CeBiO2Cl2 (space group P4mm) by r²SCAN+U → magnetisation 0.10 T